{"formula": "Pb1 Se2", "sg": "Pa3̄", "xc": "r2SCAN+rVV10", "field gradient Vzz (Pb) [×10²¹ V/m²]": 1.65, "field gradient's asymmetry (Pb)": 0.00, "field gradient Vzz (Se) [×10²¹ V/m²]": 50.2, "field gradient's asymmetry (Se)": 0.00}
{"formula": "Cu1 Eu1 S2 Sc1 Se1", "sg": "Cmcm", "xc": "DFT (r2SCAN)", "formation energy [eV per atom]": -1.8}